According to DFT (r2SCAN), Mg on Ga's site next to a vacancy of Ga in wurtzite GaN (P63mc) (net spin 2 μB at charge +2 and 1 μB at charge +1) (remark: the same atoms are lower as another defect; one charge would lose its carrier to a band; such values missed their lab check) has an effective phonon energy (charge +2, along the +2/+1 configuration coordinate) of 32 meV, a relaxation energy (charge +1, from the geometry of charge +2) of 0.45 eV, a Huang Rhys factor (charge +1, from the geometry of charge +2) of 12, an effective phonon energy (charge +1, along the +2/+1 configuration coordinate) of 30 meV and an emission width at 0 K (electron capture at charge +2) of 0.33 eV.